According to harmonic transition-state theory on r2SCAN+rVV10//rev-vdW-DF2, the reaction CFO* → CF* + O* on Rh(111) (remark: the same calculation in rev-vdW-DF2 missed its lab check on barriers; the slab's lower magnetic state isn't used) has a decadic logarithm of the forward rate coefficient in s⁻¹ at 200 °C of -3.6, a decadic logarithm of the forward rate coefficient in s⁻¹ at 300 °C of -0.8, a decadic logarithm of the forward rate coefficient in s⁻¹ at 400 °C of 1.2 and a log10 of the reverse rate coefficient in s⁻¹ per surface site at 300 °C, for unit coverages of the reacting species of -3.2.

According to harmonic transition-state theory on rev-vdW-DF2, the reaction Ti(N(CH3)2)2Cl* + AlH3Cl* → TiH(N(CH3)2)2Cl* + AlH2Cl* on Al-terminated Al3Ti(110) (remark: this method missed its lab check on barriers) has a base-10 logarithm of the per-site forward rate constant in s⁻¹ at 200 °C and unit coverages of 8.2, a base-10 logarithm of the per-site forward rate constant in s⁻¹ at 300 °C and unit coverages of 9.0, a base-10 logarithm of the per-site forward rate constant in s⁻¹ at 400 °C and unit coverages of 9.5 and a log10 of the reverse rate coefficient in s⁻¹ per surface site at 300 °C, for unit coverages of the reacting species of 7.3.

At the harmonic transition-state theory on rev-vdW-DF2 level, SiHI3* → SiHI2* + I* on Cu(111) (remark: this method missed its lab check on barriers; it probably has a faster way to split; a reactant or product has no intact minimum) shows a decadic logarithm of the forward rate coefficient in s⁻¹ at 200 °C of 12.8, a decadic logarithm of the forward rate coefficient in s⁻¹ at 300 °C of 12.8, a decadic logarithm of the forward rate coefficient in s⁻¹ at 400 °C of 12.8 and a reactive sticking coefficient at 300 °C (log10) of 0.0.

According to harmonic transition-state theory on optB88-vdW//rev-vdW-DF2, Ta(CH2)(CH3)2Cl2* → Ta(CH3)2Cl2* + CH2* on TaN(10-11) (ε phase, N-term.) (remark: the same calculation in rev-vdW-DF2 missed its lab check on barriers) has a decadic logarithm of the forward rate coefficient in s⁻¹ at 200 °C of 7.6, a decadic logarithm of the forward rate coefficient in s⁻¹ at 300 °C of 8.6, a decadic logarithm of the forward rate coefficient in s⁻¹ at 400 °C of 9.3 and a log10 of the reverse rate coefficient in s⁻¹ per surface site at 300 °C, for unit coverages of the reacting species of 5.6.